DFT results

[r2SCAN molecular dynamics] pristine W(110), one impact of a neutral 15 eV Ar atom, incident along the normal, aimed at a point 0.1 Å from the middle of the widest gap between the top atoms, on a line that passes 1.57 Å from W at the top and 1.73 Å from W at the top, slab at 0 K, at the moment of the greatest force on the projectile (remark: one trajectory, not a mean): net force on the projectile = 19.8 eV/Å, d(projectile–nearest W) = 1.91 Å, projectile position along the inward surface normal, with the highest host atom as zero = -0.85 Å, E_kin,proj = 1.40 eV
[r2SCAN molecular dynamics] pristine Pt(111), one impact of a neutral 6.8 eV Xe atom, polar angle of incidence 45°, impact parameters of 0.44 Å and 1.89 Å with respect to two first-layer Pt atoms, surface temperature 0 K, evaluated when the force on the projectile peaks (remark: one trajectory, not a mean): net force on the projectile = 9.7 eV/Å, d(projectile–nearest Pt) = 2.21 Å, projectile position along the inward surface normal, with the highest host atom as zero = -1.82 Å, E_kin,proj = 3.01 eV
[r2SCAN molecular dynamics] Si(100)-(2×1), with one Br on each dimer atom, one impact of a neutral 50 eV Ar atom, incident at 75° from the normal, on a line that passes 1.68 Å from Br 2.1 Å above the top and 0.29 Å from Br 2.1 Å above the top, slab at 0 K, at the moment of the greatest force on the projectile (remark: one trajectory, not a mean): net force on the projectile = 13.1 eV/Å, d(projectile–nearest Br) = 2.04 Å, projectile position along the inward surface normal, with the highest host atom as zero = -4.01 Å, E_kin,proj = 44.03 eV
[r2SCAN molecular dynamics] graphite (0001), one impact of a neutral 36 eV Ar atom, incident along the normal, aimed at a point 0.1 Å from the highest C atom, on a line that passes 0.10 Å from C at the top and 1.36 Å from C at the top, slab at 0 K, at the moment of the greatest force on the projectile (remark: one trajectory, not a mean): net force on the projectile = 34.5 eV/Å, d(projectile–nearest C) = 1.37 Å, projectile position along the inward surface normal, with the highest host atom as zero = -0.99 Å, E_kin,proj = 10.11 eV